Computed values

CoSi2 (space group Fm-3m), free-standing 0.61 nm thick (111) film, 6 atomic layers, both faces Si-terminated and cut 0.77 Å above the next Co layer by PBEsol on rescaled r2SCAN geometries (remark: not checked against measurements) → per-atom excess energy E_exc vs. bulk (0 K) 0.420 eV/atom, excess energy normalized by the nominal surface area at 0 K 1.65 J m-2
RhAl (rhodium aluminide) (space group Pm-3m, cubic), freestanding (110) thin film (t = 1.47 nm), 7 ML thick by RPBE on rescaled r2SCAN geometries (remark: not checked against measurements) → per-atom excess energy E_exc vs. bulk (0 K) 0.184 eV/atom, excess energy normalized by the nominal surface area at 0 K 1.60 J m-2
Co (cobalt) (space group P63/mmc, hexagonal), freestanding (10-10) thin film (t = 0.43 nm), 4 atomic layers thick, outermost Co layer on each side 0.71 Å from the subsurface layer before relaxation by RPBE on rescaled PBEsol geometries (remark: not checked against measurements) → per-atom excess energy E_exc vs. bulk (0 K) 0.636 eV/atom, excess energy normalized by the nominal surface area at 0 K 1.99 J m-2
Au (gold) (space group Fm-3m, cubic), freestanding (110) thin film (t = 0.73 nm), 5 ML thick by RPBE on rescaled r2SCAN geometries (remark: not checked against measurements) → per-atom excess energy E_exc vs. bulk (0 K) 0.211 eV/atom, excess energy normalized by the nominal surface area at 0 K 0.68 J m-2
Ru (ruthenium) (space group P63/mmc, hexagonal), freestanding 0.49-nm-diameter nanowire oriented along the [0001] direction, 6-atom repeat unit by PBEsol on rescaled r2SCAN geometries (remark: not checked against measurements) → per-atom excess energy E_exc vs. bulk (0 K) 2.421 eV/atom, excess energy normalized by the nominal surface area at 0 K 3.57 J m-2
TiSi (titanium monosilicide) (space group Pnma, orthorhombic), freestanding 0.59-nm-diameter nanowire oriented along the [100] direction, Ti6Si6 per period, 12 atoms in total by r²SCAN (remark: not checked against measurements; partly reconstructed from the ideal cut; magnetic here, unlike the bulk, perhaps spuriously) → per-atom excess energy E_exc vs. bulk (0 K) 1.368 eV/atom, excess energy normalized by the nominal surface area at 0 K 2.18 J m-2
Ir (iridium) (space group Fm-3m, cubic), freestanding (110) thin film (t = 1.77 nm), 13 ML thick by RPBE on rescaled r2SCAN geometries (remark: not checked against measurements) → per-atom excess energy E_exc vs. bulk (0 K) 0.268 eV/atom, excess energy normalized by the nominal surface area at 0 K 2.61 J m-2
WSi2 (tungsten disilicide) (space group I4/mmm, tetragonal), freestanding 0.77-nm-diameter nanowire oriented along the [001] direction, W9Si18 per period, 27 atoms in total by r²SCAN (remark: not checked against measurements; magnetic here, unlike the bulk, perhaps spuriously; not relaxed again in its lowest spin state) → per-atom excess energy E_exc vs. bulk (0 K) 1.069 eV/atom, excess energy normalized by the nominal surface area at 0 K 2.45 J m-2
CoAl (space group Pm-3m), free-standing 0.42 nm thick (100) film, 3 atomic layers, both faces Al-terminated by RPBE on rescaled PBEsol geometries (remark: not checked against measurements) → excess energy with respect to bulk at 0 K with metallic aluminum as the reference for surplus atoms 0.407 eV/atom, nominal-area surface energy γ (0 K, excess atoms at the chemical potential of bulk Al metal) 1.19 J m-2
NiAl (space group Pm-3m), free-standing 0.74 nm thick (111) film, 9 atomic layers, both faces Al-terminated by PBEsol on rescaled r2SCAN geometries (remark: not checked against measurements) → excess energy with respect to bulk at 0 K with metallic aluminum as the reference for surplus atoms 0.333 eV/atom, nominal-area surface energy γ (0 K, excess atoms at the chemical potential of bulk Al metal) 1.69 J m-2
CoSi (cobalt monosilicide) (space group P213, cubic), freestanding 0.75-nm-diameter nanowire oriented along the [111] direction, Co16Si16 per period, 32 atoms in total by RPBE on rescaled r2SCAN geometries (remark: not checked against measurements; partly reconstructed from the ideal cut) → per-atom excess energy E_exc vs. bulk (0 K) 0.821 eV/atom, excess energy normalized by the nominal surface area at 0 K 2.27 J m-2
Al3Sc (scandium trialuminide) (space group Pm-3m, cubic), freestanding 1.55-nm-diameter nanowire oriented along the [110] direction, Al48Sc16 per period, 64 atoms in total by r²SCAN (remark: not checked against measurements) → per-atom excess energy E_exc vs. bulk (0 K) 0.419 eV/atom, excess energy normalized by the nominal surface area at 0 K 1.52 J m-2